r2SCAN gives CrMoO4 (010) (space group Cmmm) a work function φ of 5.2 eV. r2SCAN+rVV10 gives the (010) surface of LuTe3 (space group Cmcm) a work function φ of 4.9 eV. r2SCAN predicts that the (221) surface of TmIr (space group Pm-3m) has a work function φ of 3.4 eV. r2SCAN+U+rVV10 gives Cu2CoO4 (100) (space group Fd-3m) a work function φ of 6.0 eV. r2SCAN gives antiperovskite Y3InC (310) a work function φ of 2.9 eV. Experiment gives Gd (hcp, P63/mmc) a work function of 3.1 eV. r2SCAN gives Gd (01-18) (space group R-3m) a work function φ of 3.1 eV. r2SCAN predicts that the (001) surface of PrEu2 (space group I4/mmm) has a work function φ of 2.7 eV. r2SCAN+rVV10 gives LiSnTe2 (001) (space group C2/c) a work function φ of 4.9 eV. r2SCAN gives Ta2Si (310) (space group I4/mcm) a work function φ of 4.2 eV. r2SCAN+rVV10 gives the (310) surface of Hf3C2O (space group C2/m) a work function φ of 2.6 eV. r2SCAN predicts that the (102) surface of Hf5Hg3 (space group P4/mmm) has a work function φ of 3.7 eV. r2SCAN gives Rb3W2N5 (120) (space group I41) a work function φ of 3.7 eV. r2SCAN gives PtAg3 (221) (space group Pm-3m) a work function φ of 4.6 eV. r2SCAN+rVV10 gives Pt3SnBi2 (100) (space group Cmcm) a work function φ of 4.4 eV. r2SCAN predicts that Y4N3 (01-18) (space group R-3m) has a work function φ of 2.4 eV. r2SCAN+rVV10 predicts that the (0001) surface of PrIrCl (space group R-3m) has a work function φ of 4.5 eV.